Calculated properties

Within HSE, LiGePSe (R3m) is found to have a calculated smallest direct gap of 0.837 eV and a hole mass (harmonic mean over directions) of 0.461 m_e. CuAuAgIn2 (P3m1) was studied in MACE-MPA-0 (machine-learned potential), where its formation energy equals -0.04 eV per atom. Within r²SCANh, CdSrMgMoO6 (F-43m) is found to have a calculated band gap of 1.74 eV. Within GGA-PBEsol, Al2In2PAsSb2 (Cm) (uniaxially strained by -1.5% along [100]) is found to have an energy relative to the unstrained cell of 1.767 meV/atom and a uniaxial stress, positive in tension of -1.358 GPa. FeB2 (Pmmn) was studied in r²SCAN, where its density of states within about 0.4 eV of the Fermi level equals 0.319 states/eV per atom. Within PET-OMat-S (machine-learned potential), AlBAs2 (P-4m2) (uniaxially strained by -0.8% along [001]) is found to have a volume of 18.5 Å³ per atom. LaCoSi (P4/nmm) (with the lattice vectors of YCoSi) was studied in GGA-PBEsol (remark: without LO-TO splitting), where its highest zone-center phonon equals 399 cm⁻¹. Within r²SCAN, HfZrLi2 (P4mm) is found to have a formation energy of 0.10 eV per atom. Within r²SCAN+D3(BJ), Hf6TeSe3 (Amm2) (+1.5% biaxial strain parallel to (001)) is found to have a lattice constant a of 5.122 Å, a lattice constant b of 5.121 Å, a lattice constant c of 17.13 Å, a density of 10.61 g/cm³, a mean distance to the nearest neighbour of 2.776 Å and a shortest distance from Te to its first shell of neighbours of 2.898 Å. Within WC, TiCoGe (P-62m) (+1.2% biaxial strain parallel to (0001)) is found to have a magnetic moment of 0.12 μB per atom. alpha-B was studied in PET-OMAD-S (machine-learned potential), where its shear modulus (Hill average) equals 210.7 GPa, its Young's modulus (Hill average) equals 464.6 GPa, its elastic constant C11 equals 449.5 GPa, its elastic constant C12 equals 60.67 GPa, its elastic constant C13 equals 42.70 GPa and its elastic constant C33 equals 569.1 GPa. In the lab, B (phase not stated) shows a shear modulus of 201 GPa (ceramic, ultrasonic velocity) and a Young's modulus of 393 GPa. NaLiSrBr4 (Cm) was studied in DD-PBE0, where its calculated band gap equals 7.03 eV. Within r²SCAN, SnGe2Si6C (Cm) is found to have a hole mass (harmonic mean over directions) of 0.198 m_e, a highest zone-centre vibration of the computed cell of 626.9 cm⁻¹ and an energy of mixing from Ge3Si6C and Sn3Si6C in the Cm structure of -34.61 meV/atom. AlBiSe (P21/m) was studied in HSE06+D3(BJ), where its volume equals 27.5 Å³ per atom. NaMgAsO4 (I-4) was studied in HSE, where its calculated band gap equals 5.79 eV. ZrSiC2 (P63mc) (-0.75% biaxial strain parallel to (0001)) was studied in PET-OMat-S (machine-learned potential), where its volume equals 13.4 Å³ per atom.